Calculated properties

formula; space group; case; functional; remark; result
monoclinic zirconium dioxide; -; Y_Zr–Y_Zr, charge 0, atom: Y with 6 O at 2.16 to 2.31 Å, part of the defect; PBEsol ΔSCF on r2SCAN geometries; such values missed their lab check, which had only other elements; Y 3d XPS chemical shift vs. Y on the Zr site (q = -1) 0.43 eV
HfZrO4; Pc; N on O's site next to Y on Zr's site, polar orthorhombic phase, Hf and Zr in alternate (001) planes, charge 0, on the O site with 2 Hf at 2.04 to 2.13 Å and 1 Zr at 2.17 Å, atom: Y with 7 O at 2.16 to 2.99 Å and 1 N at 2.41 Å, part of the defect; PBEsol ΔSCF on r2SCAN geometries; such values missed their lab check, which had only other elements; Y 3d XPS chemical shift vs. Y on the Hf site (q = -1) 0.16 eV